## B2H6 adsorbed on fluorinated bixbyite In2O3(111) with 3.4 bridging F per nm², coverage 0.56 per nm², reacted: split into B2H5 (on O) and H (on O), 1 B-H bond opened
rev-vdW-DF2//r2SCAN+rVV10 results
remark: not checked against measurements; electrons probably enter the slab's conduction band, so it's sensitive to the cell and method; other products may be lower
energy change on reactive adsorption of the gas-phase molecule (negative if exothermic): -1.70 eV

## monoclinic ZrO2, C at an interstitial site, N↑ − N↓ equivalent to 1 μB at q = -1 and 0 μB at q = -2, higher-lying local minimum at q = -1
r²SCAN results
remark: one charge is never the lowest (negative U)
mass-weighted displacement ΔQ between charge states -1 and -2: 2.17 amu^½ Å
maximum atomic displacement between charge states -1 and -2: 0.25 angstrom

## gaseous ScEt2(NH2), name: amidodiethylscandium
G0W0@ωB97X-D3(BJ)//ωB97X-D3(BJ) results
remark: not checked against measurements
ionisation energy of occupied level 7, counted from the highest, degenerate levels grouped: 12.9 eV
ionisation energy of occupied level 8, counted from the highest, degenerate levels grouped: 14.6 eV
ionisation energy of occupied level 9, counted from the highest, degenerate levels grouped: 15.1 eV
ionisation energy of occupied level 10, counted from the highest, degenerate levels grouped: 15.1 eV
ionisation energy of occupied level 11, counted from the highest, degenerate levels grouped: 15.4 eV
ionisation energy of occupied level 12, counted from the highest, degenerate levels grouped: 15.4 eV

## an O vacancy with added 2 H near the interface of SiO2 on the polar faces of GaN, 2.5 Å into the amorphous SiO2 from interface 1, the Ga face, (0001), of GaN against SiO2
HSE results
remark: one site in one model; the defect moves or rebonds away from this site
total spin magnetisation in charge state +2: 0.00 μB